DFT results

Crystal	Space group	Case	Theory	Remark	ΔE<sub>sub</sub> [eV]
Ga<sub>5</sub>P<sub>3</sub>Se<sub>3</sub>	Pm, no. 6	As<sub>Se</sub> center (2-fold site), 1/9 substitution	PBEsol+D3	doubtful: it includes the strain energy of another functional's geometry	1.4
V<sub>8</sub>Ru	I4/mmm, no. 139	Nb<sub>V</sub> center (next to 2 Ru and 6 V), 1/24 substitution	PBEsol	-	0.3
BaLaAl2Ge2	P-3m1	Ga substituting for Al, 1 in 8	HSE06	doubtful: it includes the strain energy of another functional's geometry	-0.2
TiRhAs	P31m, no. 157	Mg<sub>Ti</sub> center, 1/9 substitution	r²SCAN	-	1.0
In5Ga3P8	Cm	Te substituting for P (site 5 of 8), 1 in 24	r2SCAN+SOC	doubtful: it includes the strain energy of another functional's geometry	1.1
Sc3Te4	Cmmm	Br substituting for Te (5-fold site), 1 in 16	r2SCAN+SOC	doubtful: it includes the strain energy of another functional's geometry	0.1
In4N3P	Pm	As substituting for N (site 2 of 3), 1 in 12	BEEF-vdW	doubtful: it includes the strain energy of another functional's geometry	0.2
kesterite CZGeS	I-4	chromium-for-germanium substitution, 1 out of 4	PBEsol	-	0.0